DFT results

r²SCAN ΔSCF on r²SCAN+rVV10 geometries predicts that a surface Ru atom (bonded to 9 Ru, and to O of the adsorbate; 0.1 Å above the adsorbate-free surface's top heavy atom) beside intact adsorbed HCOOH on bare Ru(0001) slab (coverage 0.99 per nm²) (remark: at best metastable, as a reacted form is lower) has a Ru 3d5/2 binding energy (referenced to the Fermi level, calibrated to one measured line) of 279.85 eV, a Ru 3d5/2 CLS relative to the substrate component of -0.14 eV, an initial-state contribution to the Ru 3d5/2 core-level shift relative to the substrate peak of -0.10 eV and a final-state relaxation term in BE(Ru 3d5/2) − BE(substrate Ru 3d5/2) of -0.04 eV.